Calculated properties

r2SCAN meta-GGA run on NiPrBaO4 [Amm2] finished: density ρ = 6.99 g/cm3, energy relative to competing phases = 21 meV per atom
r²SCAN+rVV10 run on MgTl2O2 [R-3m] finished: density ρ = 9.29 g/cm3, cohesive energy of the solid = 3.96 eV per atom
r2SCAN meta-GGA run on CdCa2AsP [Cmc2_1] finished: density ρ = 4.02 g/cm3, energy relative to competing phases = -5 meV per atom, cohesive energy of the solid = 3.41 eV per atom
GGA-PBEsol run on RuReO4 [I41md] finished: density ρ = 9.23 g/cm3, Fermi-level density of states = 0.54 per eV per atom
r2SCAN meta-GGA run on CaMg2TeO6 [R3] finished: density ρ = 4.60 g/cm3, energy relative to competing phases = 66 meV per atom, cohesive energy of the solid = 4.86 eV per atom
r2SCAN meta-GGA run on Fe2LiAs2 [P4mm] finished: density ρ = 4.77 g/cm3, energy relative to competing phases = 78 meV per atom, cohesive energy of the solid = 3.59 eV per atom, Fermi-level density of states = 0.38 per eV per atom
r²SCAN+rVV10 run on Hg3CsCl6 [I4/mmm] finished: density ρ = 5.49 g/cm3, cohesive energy of the solid = 2.10 eV per atom, Fermi-level density of states = 0.235 per eV per atom
r2SCAN meta-GGA run on IrHfSe4 [P2/m] finished: density ρ = 8.06 g/cm3, energy relative to competing phases = 108 meV per atom, cohesive energy of the solid = 4.81 eV per atom, Fermi-level density of states = 0.62 per eV per atom
r2SCAN meta-GGA run on Ir3AsS4 [Cc] finished: density ρ = 9.99 g/cm3, energy relative to competing phases = 70 meV per atom, cohesive energy of the solid = 5.01 eV per atom
r²SCAN+U run on WMnLiCl6 [R3] finished: density ρ = 3.59 g/cm3, energy relative to competing phases = -8 meV per atom
r2SCAN meta-GGA run on BeNi8ThSi4 [Cc] finished: density ρ = 8.07 g/cm3, energy relative to competing phases = 75 meV per atom, cohesive energy of the solid = 5.26 eV per atom, Fermi-level density of states = 0.58 per eV per atom
GGA-PBE run on Ta3LiB6 [P-1] finished: density ρ = 10.34 g/cm3, cohesive energy of the solid = 6.95 eV per atom, Fermi-level density of states = 0.20 per eV per atom
r2SCAN meta-GGA run on Ti2ZrN [Imma] finished: density ρ = 5.50 g/cm3, energy relative to competing phases = 18 meV per atom, cohesive energy of the solid = 6.04 eV per atom, Fermi-level density of states = 0.61 per eV per atom
r2SCAN meta-GGA run on RbMn4AsSe3 [Amm2] finished: density ρ = 3.97 g/cm3, energy relative to competing phases = 9 meV per atom, cohesive energy of the solid = 3.60 eV per atom
r2SCAN meta-GGA run on TlCsO2 [P6_3/mmc] finished: density ρ = 8.33 g/cm3
r²SCAN+U+rVV10 run on MoCr2O6 [P4_2/mnm] finished: density ρ = 5.33 g/cm3, energy relative to competing phases = -12 meV per atom
r2SCAN meta-GGA run on FeCrP2 [P2_1/m], without spin polarization finished: density ρ = 6.10 g/cm3, cohesive energy of the solid = 4.10 eV per atom, Fermi-level density of states = 0.976 per eV per atom
r²SCAN+rVV10 run on LaLi6Sb3 [R-3m] finished: density ρ = 4.37 g/cm3, energy relative to competing phases = 1 meV per atom, cohesive energy of the solid = 3.14 eV per atom
r2SCAN meta-GGA run on Eu3CaSi2O8 [P-3m1] finished: density ρ = 5.85 g/cm3, energy relative to competing phases = 46 meV per atom, cohesive energy of the solid = 6.12 eV per atom
r²SCAN+rVV10 run on PbTlKO2 [C2/m] finished: density ρ = 7.84 g/cm3, cohesive energy of the solid = 3.63 eV per atom
r2SCAN meta-GGA run on Cs2AgAlC6 [Amm2] finished: density ρ = 3.45 g/cm3, cohesive energy of the solid = 5.07 eV per atom
r2SCAN meta-GGA run on Ni3Mn3SbAs2 [I-4m2] finished: density ρ = 7.30 g/cm3, energy relative to competing phases = 14 meV per atom, cohesive energy of the solid = 3.94 eV per atom, Fermi-level density of states = 0.29 per eV per atom
r2SCAN meta-GGA run on MgAlO5P [C2/m] finished: density ρ = 2.97 g/cm3, energy relative to competing phases = 28 meV per atom, cohesive energy of the solid = 5.78 eV per atom; vs lab value: MgAlO5P (α, monoclinic): density = 2.71 g/cm³ (calculated from X-ray cell)
r2SCAN meta-GGA run on Lu2MoO6 [C2/c] finished: density ρ = 8.21 g/cm3, energy relative to competing phases = -31 meV per atom, cohesive energy of the solid = 6.65 eV per atom
GGA-PBE run on V3As2 [P4/m] finished: density ρ = 6.87 g/cm3, energy relative to competing phases = 39 meV per atom, cohesive energy of the solid = 4.89 eV per atom, Fermi-level density of states = 0.61 per eV per atom
r2SCAN meta-GGA run on ZrULi4N4 [C2/m] finished: density ρ = 6.31 g/cm3, energy relative to competing phases = 25 meV per atom, cohesive energy of the solid = 4.86 eV per atom, Fermi-level density of states = 0.20 per eV per atom
r2SCAN meta-GGA run on Al3PdGd [I4mm] finished: density ρ = 5.96 g/cm3, cohesive energy of the solid = 4.49 eV per atom, Fermi-level density of states = 0.40 per eV per atom
r2SCAN meta-GGA run on lutetium monogermanide [Pnma] finished: density ρ = 9.82 g/cm3, energy relative to competing phases = -23 meV per atom, cohesive energy of the solid = 4.98 eV per atom, Fermi-level density of states = 0.36 per eV per atom
r²SCAN+U run on InAsF6 [R-3m] finished: density ρ = 4.07 g/cm3, energy relative to competing phases = 282 meV per atom
r2SCAN meta-GGA run on Cs4CrAgAs3 [P21/m] finished: density ρ = 4.49 g/cm3, cohesive energy of the solid = 2.44 eV per atom
r2SCAN meta-GGA run on FeAgCs2F6 [Fm-3m] finished: density ρ = 5.23 g/cm3, energy relative to competing phases = -30 meV per atom, cohesive energy of the solid = 4.00 eV per atom
r2SCAN meta-GGA run on NaTaO3 [Cmcm] finished: density ρ = 7.11 g/cm3, energy relative to competing phases = -55 meV per atom, cohesive energy of the solid = 6.41 eV per atom; vs lab value: NaTaO3 (Pnma): density = 7.127 g/cm³ (single crystal)